We ran DFT-PBEsol on tetragonal Mg3ZrIr4 (P4/mmm) (on the lattice of Mg3TaIr4) and found that its D(E) averaged from about 0.2 eV below to about 0.2 eV above E_F is 0.346 states/eV per atom.

When orthorhombic LaGaTe2 (Pmc21) is calculated with HISS, the bulk modulus B_0 is 53 GPa.

We ran DFT (r2SCAN) on triclinic TaNbAs2P2 (P1) and found that its lattice parameter a is 3.356 Å, its unit cell dimension b is 4.864 Å, its unit cell dimension c is 6.935 Å, its density ρ is 7.875 g cm⁻³, its ⟨d_NN⟩ is 2.521 Å and its mean separation ⟨d⟩ between arsenic and its 6 closest neighbors is 2.688 Å.

When hexagonal TaWCN (P-6m2) is calculated with DFT (r2SCAN), the volume is 10.7 Å^3/atom.

When tetragonal K2CdSiSe4 (I-42m) is calculated with hybrid DFT (HSE06), the E_f is -0.86 eV per atom.

When tetragonal Cu3AgCl4 (I-42m) (-1.6% biaxial strain in the (001) plane) is calculated with hybrid DFT (HSE06), the minimum optical phonon frequency ω_min at the Γ point (imaginary modes negative) is 34.17 1/cm.

When cubic Sc4P3N (Pm-3m) is calculated with hybrid DFT (HSE06), the calculated VBM–CBM gap is 0.00 eV.

When Ni7Al (I4/mmm) (+1.5% biaxial strain in the (100) plane) is calculated with DFT (r2SCAN), the unit cell dimension c is 14.25 Å, the density ρ is 8.356 g cm⁻³, the ⟨d_NN⟩ is 2.452 Å, the minimum distance from Ni to its nearest neighbors is 2.435 Å, the maximum first-shell bond length around nickel is 2.540 Å and the ε_⊥ (normal to the (100) plane) is -1.817 %.